crystal  case  method  remark  ΔEB(O 1s, initial state) with respect to the pristine-film O average [eV]  defect-induced initial-state shift in the O 1s binding energy of the same atom [eV]
low-density a-InGaZnO4 (ρ = 5.24 g/cm³)  O atom (neighbours Zn at 1.93 Å (which has 3 O), In at 2.11 Å (5 O), In at 2.14 Å (5 O); 3.42 Å from the defect) at an O vacancy (charge +2; the missing O was bonded to 2 Ga and 1 Zn; nearest metals Ga at 2.2 Å, Zn at 2.3 Å, Ga at 2.6 Å, Zn at 3.0 Å and Ga at 3.3 Å)  r2SCAN  not checked against measurements; a learned potential made the glass; the structure isn't a minimum in HSE06; includes a lasting rearrangement of the glass; without the cell's charged background, about 0.2 eV higher per unit of positive charge; with the core hole its sign may differ  -0.79  -0.96